Computed values

Task: estimate the PBEsol ΔSCF on r2SCAN+rVV10 geometries result for a surface Ru atom (bonded to 6 Al and 4 Ru, and to O of the adsorbate; level with the adsorbate-free surface's top heavy atom; one of 2 alike) beside adsorbed atomic O on bare RuAl(110) (coverage 1.00 per nm²) (remark: its lab check passed, but had no case like this).
Answer: EB(Ru 3d5/2) − EB(substrate Ru 3d5/2) 0.35 eV